Computed values

TiSbS₂ [C2/c]
functional: HSE06
calculated band gap: 0.00 eV

LiSrRuF₆ (lithium strontium ruthenium fluoride) [P312]
functional: r²SCAN
c-axis hole effective mass: 49 m0

Mo-Ir-Pt compound MoIrPt₂ [Pmm2]
functional: r²SCAN
D(E_F): 0.67 per eV per atom

D019 CrCo₃ [P6₃/mmc]
functional: r²SCAN
μ_0M: 0.34 T
Fermi-level spin polarization: -61 %

Ca-Mg-Au compound Ca₂MgAu₆ [P3̄m1]
functional: r²SCAN
D(E_F): 0.31 per eV per atom

Sr-Ca-Y-In compound SrCaY₂In₄ [R3̄m]
functional: r²SCAN
real dielectric function ε_1(633 nm): -0.36
imaginary part of the dielectric function at 633 nm: 29

LaMnCuSi₂ (lanthanum manganese copper silicide) [I4̄m2]
functional: r²SCAN
imaginary dielectric function ε_2 (interband only) at 3 eV: 15
imaginary dielectric function ε_2 (interband only) at 5 eV: 10

Rb₂BaCaBr₆ (rubidium barium calcium bromide) [P2₁/c]
functional: r²SCAN+rVV10
4p orbital population per Rb atom (occupied states): 6.0
occupied Rb 4p band centre relative to the VBM: -8.75 eV
5p orbital population per Ba atom (occupied states): 6.0
occupied Ba 5p band centre relative to the VBM: -10.78 eV
4p orbital population per Br atom (occupied states): 5.8
occupied Br 4p band centre relative to the VBM: -0.69 eV